DFT results

AM05+U run on V2TaNbO8 (Pm) (remark: doubtful: it includes the strain energy of another functional's geometry) finished: energy of mixing from VNbO4 and VTaO4 in the Pmn21 structure = -4.910 meV/atom
r2SCAN+D3(BJ) run on AuBr (P42/ncm), sheet, 4 layers finished: ionization energy = 5.51 eV
GGA-PBEsol run on Hf3O8(010) surface (Cmmm), 16.8-Å-thick slab finished: calculated band gap = 0.00 eV
PET-OMat-S (machine-learned potential) run on TiAlC2 (R-3m), neutral aluminum-on-titanium antisite, 28 atoms per supercell, pure elements as reference finished: formation energy = 2.50 eV
HSE06@PBE run on K2Te (Fm-3m), (111) surface, 14.3 Å film finished: ionization energy = 4.04 eV
r²SCAN run on KNi2Se2(100) surface (I4/mmm), 7.7-Å-thick slab finished: mean distance to the nearest neighbour = 2.505 Å, distance between the film's outermost nuclei = 6.380 Å, shortest distance between two atoms = 2.242 Å
GGA-PBEsol run on AlInS3 (R3c) finished: density = 4.106 g/cm³, mean distance to the nearest neighbour = 2.420 Å, lattice constant a = 6.298 Å, lattice constant c = 16.81 Å, mean distance from Al to its 6 nearest neighbours = 2.436 Å, mean distance from In to its 6 nearest neighbours = 2.607 Å
GGA-PBEsol run on Cd3HgSe4 (R3m), neutral vacancy on the mercury sublattice, 32 atoms per supercell, pure elements as reference finished: formation energy = 2.26 eV
r²SCAN run on AlAs (aluminum arsenide), (110)-oriented slab, ~8 Å thick, outermost As replaced by N (remark: doubtful: so small a gap may close between the k-points) finished: calculated band gap = 0.10 eV
SevenNet-0+D3(BJ) (machine-learned potential) run on InGaSSe (R3m), free-standing 2D crystal, layer count 2 finished: cleavage energy = 0.30 J/m2
GGA-PBEsol run on cubic SrTiO3 (Pm-3m), neutral Sr vacancy, 40-atom cell, from the pure elements finished: formation energy = 8.78 eV
HSE06@PBE run on Ga3PAs2(100) surface (Imm2), 3.9-Å-thick slab finished: ionization energy = 5.74 eV
HSEsol run on HfThSi2O8 (I-4m2), oxygen-site nitrogen (site 1 of 2), site fraction 1/24 finished: calculated widest gap near the Fermi level = 4.342 eV, calculated gap between filled and empty levels = 0.000 eV, net spin moment of the cell = 1 μB, largest spin moment on one atom = 0.501 μB
GGA-PBE run on W2MoSi6(100) surface (Fmmm), 6.8-Å-thick slab finished: surface energy = 2.23 J/m2
r²SCAN run on InAl2AsSb2(010) surface (Cm), 6.6-Å-thick slab finished: ionization energy = 5.13 eV
HSE06@PBE run on MgP2SnS6 (C2), free-standing 2D crystal, layer count 2 finished: calculated smallest direct gap = 3.013 eV